Simulation summary

VPdGa (P-62m) by DFT (PBEsol) => lowest zone-center optical phonon frequency (negative if imaginary) 74.76 cm⁻¹